The point defect Cl_S in ZnY6Te3S2 [C2/m] (1 of 6 replaced) was studied in GGA-PBEsol, where its density of states within about 0.4 eV of the Fermi energy equals 0.456 states/eV per atom.

Within GGA-PBEsol, a neutral C interstitial in Co2PtNi [P4/mmm] (32-atom cell) is found to have a density of states within about 0.4 eV of the Fermi energy of 1.168 states/eV per atom, a near-EF spin polarization of -55.55 %, a net spin magnetisation per cell of 34.13 μB and a largest single-site spin moment (m_max) of 1.754 μB.

Cu3AsS4 [P-43m] was studied in mBEEF (remark: doubtful: the average over energy may be far from the value at the Fermi level itself, and can even change the other way), where its density of states within about 0.4 eV of the Fermi energy equals 0.364 states/eV per atom.

Within r2SCAN-L, Ti2Mo6CN3 [C2] is found to have a density of states within about 0.4 eV of the Fermi energy of 0.479 states/eV per atom.

The point defect Vac_Pd^{0} (4-fold site) in palladium sulfide (Pd5S2) [P-1] (28-atom host supercell) was studied in r2SCAN+SOC, where its density of states within about 0.4 eV of the Fermi energy equals 0.567 states/eV per atom.

Within HSE06 hybrid DFT, the point defect Ga_Si in CoWGe2Si2 [P4/mmm] (x_Ga = 25%) is found to have a density of states within about 0.4 eV of the Fermi energy of 0.154 states/eV per atom.

uranium palladium antimonide (UPdSb2) [P4/nmm] was studied in PBEsol+SOC, where its density of states within about 0.4 eV of the Fermi energy equals 1.460 states/eV per atom, its largest single-site spin moment (m_max) equals 1.424 μB and its largest single-atom μ_orb (magnitude) equals 2.459 μB.

Hf4C2AsTe [P-6m2] was studied in r2SCAN+SOC, where its density of states within about 0.4 eV of the Fermi energy equals 0.294 states/eV per atom.

Within r2SCAN meta-GGA, the point defect Na_Ca in cubic Laves phase Pd2Ca (x_Na = 12.5%) is found to have a density of states within about 0.4 eV of the Fermi energy of 0.437 states/eV per atom.

A neutral Mn-on-Al antisite in MnGaAl [P42/mmc] (24-atom cell) was studied in GGA-PBEsol, where its density of states within about 0.4 eV of the Fermi energy equals 0.704 states/eV per atom, its near-EF spin polarization equals 7.79 % and its largest single-site spin moment (m_max) equals 2.789 μB.

the Hf-Ti-W compound Hf3Ti2W [Cmmm] was studied in HISS, where its density of states within about 0.4 eV of the Fermi energy equals 0.802 states/eV per atom.

the Mn-Pt-Ni compound Mn2Pt2Ni7 [C2/m] was studied in GGA-PBEsol, where its density of states within about 0.4 eV of the Fermi energy equals 1.349 states/eV per atom, its near-EF spin polarization equals -8.78 % and its largest single-site spin moment (m_max) equals 3.094 μB.